When FrSbS2 [C2/c] is calculated with r2SCAN+rVV10, the hole effective mass at 18° from the c axis is 2.1 m₀, the m_h* (∥ b) is 3.6 m₀ and the m* of holes at 18° from the normal to (100) is 7.0 m₀.
When Sc4RhCu2Ag [R-3m] is calculated with r2SCAN meta-GGA, the real part of the dielectric function at 633 nm is -4.0 and the imaginary relative permittivity (2nk) at 633 nm is 7.5.